Computed values

PBEsol predicts that Cd4SnSe5 in I4/mmm, #139 has an E_f of -0.47 eV per atom.
LDA gives Co2NiCu3Sn6 in R-3 (at 16 GPa) a density of states within about 0.4 eV of the Fermi energy of 0.498 states/eV per atom.
HSE06 gives BaPdSi3 in I4mm, #107 an average volume per atom of 19.7 Å³/atom.
MACE-MPA-0 (machine-learned potential) predicts that Pt2Te in P63/mmc, #194 has an average volume per atom of 19.6 Å³/atom.
r2SCAN+D3(BJ) predicts that 2H-NbSe2 in P63/mmc (+4.5% biaxial strain in the (0001) plane) has a wavenumber of the lowest-lying optical phonon at the Brillouin zone centre (negative if imaginary) of 18.02 cm-1.
HSE06 gives CaAs2S3O in Cm a calculated smallest direct gap of 2.006 eV.
PBEsol gives Mg5ZnO6 in P4/mmm, #123 (+2% biaxial strain parallel to (001)) a wavenumber of the lowest-lying optical phonon at the Brillouin zone centre (negative if imaginary) of 119.8 cm-1, a lattice thermal conductivity at 300 K, averaged over x, y and z of 15.33 W m-1 K-1, a lattice contribution to the thermal conductivity normal to the c axis at 300 K of 17.55 W m-1 K-1, a phonon thermal conductivity along the c-axis at 300 K of 10.88 W m-1 K-1 and a Tr(κL)/3 at 300 K with zero isotopic mass variance of 15.80 W m-1 K-1.
PBEsol gives LaAuS2 in P21/m, #11 (uniaxially strained by +1.2% along [100]) a first-shell La bond distance (max.) of 2.887 Å and a mean strain normal to the load axis of -0.314 %.
PET-OMat-S (machine-learned potential) gives Zn2SnGeP4 in I-4, #82 an E_f of -0.21 eV per atom.
MS0 gives BiSb3S4Te2 in Cm, #8 (under uniaxial strain of +2% in the [010] direction, other dimensions fixed) a calculated band gap of 0.66 eV.
r²SCAN predicts that Sr2NiCu in R3m, #160 (lattice parameters set to Sr2AuCu values) has a mean NN distance of 2.887 Å and an average nearest-neighbor distance at the 3-coordinate Ni site of 2.587 Å.
PBEsol gives Cs3TaS2Se2 in Fmm2, #42 (+2% biaxial strain parallel to (001)) a wavenumber of the lowest-lying optical phonon at the Brillouin zone centre (negative if imaginary) of 32.26 cm-1.